Calculated properties

- wurtzite GaN [P63mc], Sc on Ga's site next to a vacancy of Ga, charge -2, spin 1/2, about C1 symmetry, nucleus: Ga with 4 N at 1.92 to 1.96 Å, 1.92 Å from the atom with the most spin, the lower in isotropic coupling's size of 2 such: DD-PBE0 on HSE06 geometries e²qQ/h for ⁶⁹Ga 14.4 MHz, integrated spin magnetization in the atom's Voronoi volume -0.004 electrons